First-principles data

TASK predicts that Ti on Ga's site near the interface of amorphous Al2O3 on β-Ga2O3(-201) (2.3 Å into the β-Ga2O3 from interface 1) (remark: one site in one model; shallow levels aren't counted) has a thermodynamically stable charge state with Fermi level at the valence band edge of β-Ga2O3 of 1 e and a stable charge state q for EF at conduction-band minimum of β-Ga2O3 of 0.00 e.